Computed values

r2SCAN+rVV10 gives Cu2MgSiTe4 (space group Pnma) a calculated band gap Eg of 0.70 eV.
HSE06 predicts that high quartz (silica) has a calculated band gap Eg of 7.50 eV. In experiments on SiO2 (amorphous, fused silica), the band gap is 9.0 eV (298 K).
r2SCAN+U predicts that Na3CrO4 (space group Pmn2_1) has a calculated band gap Eg of 0.63 eV.
HSE06 predicts that Cs9MgAs8Cl7 (space group P-42m) has a calculated band gap Eg of 1.84 eV.
r2SCAN+rVV10 predicts that YRhSe3 (space group P-1) (no spin) has a calculated band gap Eg of 0.00 eV.
SCAN gives TiO2 (titanium dioxide) (space group C2/c) a calculated band gap Eg of 4.04 eV. In experiments on TiO2 (anatase, I41/amd), the band gap is 3.2 eV (bulk value).
r2SCAN gives Ni4Pd11ZnSe2 (space group Pmmm) a calculated band gap Eg of 0.00 eV.
r2SCAN-L gives zinc blende copper(I) bromide a calculated band gap Eg of 0.65 eV. In experiments on it, the band gap is 3.08 eV (γ, cubic, direct, at low temperature).
r2SCAN predicts that MnZrGeN3 (space group P1) has a calculated band gap Eg of 0.00 eV.
r2SCAN predicts that CrNi2Ir (space group Imma) has a calculated band gap Eg of 0.00 eV.
HSE06 predicts that GdRuO4 (space group Pca2_1) has a calculated band gap Eg of 1.97 eV.
HSE06 predicts that LaNdMn2As2Te2 (space group Pmm2) (remark: 4f levels left out) has a calculated band gap Eg of 0.59 eV.